DFT results

monoclinic HfO$_{2}$(001) slab confined between the (001) faces of two Ti$_{3}$AlC electrodes, Al atom (bonded to 8 Ti at 2.65 to 2.81 Å and 1 Y at 3.41 Å; bonded to the added Y; 0.3 Å into the electrode from the electrode's outer plane) at Y on Hf's site (2.9 Å into the monoclinic HfO2(001) from the electrode's outer plane) in a stack by r²SCAN ΔSCF (remark: atoms' shifts narrowly missed their lab check; one small model of the interface; the stack's own moments are left out) => Al 2p BE (vs. E$_{F}$, calibrated to one measured line) 71.48 eV